With RPBE ΔSCF on r²SCAN+rVV10 geometries, we obtain for a surface Cu atom (bonded to H and 9 Cu, and to Al of the adsorbate; 0.1 Å above the adsorbate-free surface's top heavy atom; one of 2 alike) beside intact adsorbed AlH3(NEtMe2) on clean Cu(111) (coverage = 1.14/nm2) (remark: its lab check passed, but had no case like this; at best metastable, as a reacted form is lower) a core-level Cu 2p3/2 binding energy (from the Fermi level, calibrated to one measured line) of 933.25 eV and a core-level Cu 2p3/2 binding-energy shift (relative to the substrate's own line) of 0.44 eV.